Simulation summary

hexagonal SSeW (No. 187), V_{W} (q = 0) defect (next to 6 S), supercell of 24 atoms; r2SCAN+rVV10 (remark: doubtful: the moment doesn't fit the electron count, so bands are partly filled on this k-mesh); total magnetization of the cell 1.438 μB; max. atomic spin moment ms 0.112 μB
Bi2InSbTe6, Pb substituting for Bi (site 2 of 2) in a sheet, 1 in 4; MACE-MPA-0 (machine-learned potential); substitutional energy -0.02 eV
β-GaSe (No. 194), 2D sheet, N = 3 layers; PBE+D3; ionization potential (IP) 5.29 eV [measured: GaSe (phase not stated): ionisation energy 5.4 eV]
monoclinic Ge2O8SiSn (No. 3), V_{O} (q = 0) defect (site 3 of 4), 24-atom supercell, referenced to the pure elements; LDA; defect formation energy 3.99 eV
delta′-NbN (P63/mmc), (10-10) surface, 7.7 Å film; PBE; work function φ 3.61 eV [measured: NbN (phase not stated): work function 3.92 eV]
B2 AuMg; RPBE+D3 (remark: doubtful: it includes the strain energy of another functional's geometry); ΔEf -0.86 eV atom⁻¹
tetragonal GeO4Si (No. 113); PBE; calculated largest gap near EF 2.681 eV; calculated energy gap between occupied and unoccupied states 2.681 eV
rhombohedral ReSTe (No. 160), 2D sheet, layer number N = 1; PET-MAD-S 1.6 (machine-learned potential) (remark: doubtful: it includes the strain energy of another functional's geometry); ΔEf 0.08 eV atom⁻¹
cubic intermetallic Mg3ScAg4 (No. 229); revTPSS (remark: doubtful: it includes the strain energy of another functional's geometry); energy relative to the composition-weighted average of ScAg and MgAg in their Pm-3m forms 51.67 meV/atom
Cu3TaSe3S (R3m); rev-vdW-DF2; direction-averaged hole mass mh (harmonic mean) 0.616 mₑ
monoclinic GeSi5Sn2 (No. 8), V_{Sn} (q = 0) defect (next to 1 Ge, 2 Si and 1 Sn), 32-atom supercell, referenced to the pure elements; PW91 (remark: doubtful: it includes the strain energy of another functional's geometry); defect formation energy 1.97 eV
BaScO2I (Cmcm), (100) surface, 6.0 Å film; PBEsol; ⟨dNN⟩ 2.346 angstrom; extent of the slab's atomic coordinates along the surface normal 6.494 angstrom; smallest interatomic separation 1.871 angstrom